NiPdO2 [I4122] by LDA (remark: doubtful: it includes the strain energy of another functional's geometry) => formation energy -0.9 eV/atom
Ti2AgH2 [I4/mmm] by r2SCAN => formation energy -0.3 eV/atom
NbTiSi2 [Amm2] by PET-MAD-S 1.6 (machine-learned potential) => formation energy -0.8 eV/atom
MnAu4 [I4/m] by MACE-MPA-0 (machine-learned potential) => formation energy -0.1 eV/atom
AgTlGeSe4 [I-4] by PET-OMat-S (machine-learned potential) => formation energy -0.2 eV/atom
In2GeO [R-3m] by r2SCAN => formation energy -0.5 eV/atom
RbPbBr3 [Pnma] by r2SCAN-L (remark: doubtful: it includes the strain energy of another functional's geometry) => formation energy -1.5 eV/atom
Ti5VC3 [P31m] by PBEsol => formation energy -0.6 eV/atom
Ba5RaAs3I3 [Cm] by PBEsol => formation energy -1.5 eV/atom
ScZr2Mg [I-4m2] by PET-OMAD-S (machine-learned potential) => formation energy 0.0 eV/atom
Nb2VMn [Fm-3m] by RPA@PBEsol (remark: doubtful: it includes the strain energy of another functional's geometry) => formation energy -0.1 eV/atom
Hg6S2SeTe3 [P3m1] by r2SCAN => formation energy -0.2 eV/atom
Ga3SbN3As [P3m1] by r2SCAN => formation energy -0.3 eV/atom
BaLa2Se3 [P-3m1] by PBEsol => formation energy -2.0 eV/atom
AlSe [Fm-3m] by r2SCAN => formation energy -0.4 eV/atom
Ti4Rh [R-3m] by r2SCAN+SOC => formation energy -0.4 eV/atom
Zr2Cu2GeSiP2 [P-4m2] by r2SCAN+D3(BJ) => formation energy -0.8 eV/atom
TaTiGeSi3 [C2] by LDA => formation energy -0.6 eV/atom
InGa3PSb3 [Pmm2] by PBEsol => formation energy -0.1 eV/atom
MgPt6Si [P4/mmm] by OFR2 => formation energy -0.5 eV/atom
MgNiO2 [I41/amd] by r2SCAN (remark: not the ground state) => formation energy -2.1 eV/atom
V3B2 [P4/mbm] by PET-OMat-S (machine-learned potential) => formation energy -0.7 eV/atom [lab value: formation enthalpy -303.76 kJ/mol (298 K)]
ScSbSe3 [P21/m] by PET-OMAD-S+D3(BJ) (machine-learned potential) => formation energy -0.9 eV/atom
Al2CTe [I-42d] by WC => formation energy -0.2 eV/atom
TiNiRu5 [P4/mmm] by HSE06 => formation energy 0.3 eV/atom
rock-salt ScSe [Fm-3m] by MS-PBEl => formation energy -1.6 eV/atom
WTiSi2 [Imm2] by r2SCAN => formation energy -0.3 eV/atom
PtZn3 [P4/mmm] by PBEsol => formation energy -0.2 eV/atom
Zr2GeS5Te [Cm] by r2SCAN+rVV10 => formation energy -1.2 eV/atom
Hg3HfTi2N6 [C2/m] by HSE06 => formation energy -0.5 eV/atom
CsRb3H4Po4 [Imm2] by r2SCAN => formation energy -0.6 eV/atom
Ca2SiO4 [Fddd] by HSE06 => formation energy -3.1 eV/atom [lab value: Ca2SiO4 (β, P21/c): formation enthalpy -551.5 kcal/mol (298 K)]